Calculated properties

r²SCAN predicts that scheelite-type lithium scandium tetrafluoride has a modulus of rigidity (G) of 34 GPa and a Young's modulus E of 91 GPa.
r²SCAN predicts that Mg2BaO3 [Cmc21] has a modulus of rigidity (G) of 37 GPa and a Young's modulus E of 98 GPa.
r²SCAN gives Zr7Ba2O16 [R-3] a modulus of rigidity (G) of 86 GPa and a Young's modulus E of 224 GPa.
r2SCAN+U predicts that FeNa3O3 [Cc] has a modulus of rigidity (G) of 29 GPa and a Young's modulus E of 74 GPa.
r2SCAN+rVV10 predicts that rock-salt LaSb [Fm-3m] has a modulus of rigidity (G) of 34 GPa and a Young's modulus E of 84 GPa.
r²SCAN gives BaTe3 [P-421m] a modulus of rigidity (G) of 17 GPa and a Young's modulus E of 42 GPa.
r²SCAN gives SrPt4Ge2 [P42/mnm] a modulus of rigidity (G) of 54 GPa and a Young's modulus E of 144 GPa.
r²SCAN gives UThC2 [R-3m] a modulus of rigidity (G) of 74 GPa and a Young's modulus E of 189 GPa.
r²SCAN predicts that LaTh2Si6 [I41/amd] has a modulus of rigidity (G) of 41 GPa and a Young's modulus E of 108 GPa.
r²SCAN gives half-Heusler AlLiSi a modulus of rigidity (G) of 61 GPa and a Young's modulus E of 141 GPa.
r2SCAN+rVV10 predicts that ZrHf2N4 [Cmcm] has a modulus of rigidity (G) of 143 GPa and a Young's modulus E of 361 GPa.
r2SCAN+D4 gives ScAsTe [Pnma] a modulus of rigidity (G) of 50 GPa and a Young's modulus E of 123 GPa.
r²SCAN gives Sc2(SeO3)3 (scandium(III) selenite) [P63/m] a modulus of rigidity (G) of 13 GPa and a Young's modulus E of 31 GPa.
r²SCAN gives Sr5Mn2N6 [C2/c] a modulus of rigidity (G) of 40 GPa and a Young's modulus E of 104 GPa.
r²SCAN predicts that AuMgY [P-62m] has a modulus of rigidity (G) of 25 GPa and a Young's modulus E of 67 GPa.
revTPSS predicts that GaAu [Pnma] has a modulus of rigidity (G) of 25 GPa and a Young's modulus E of 69 GPa.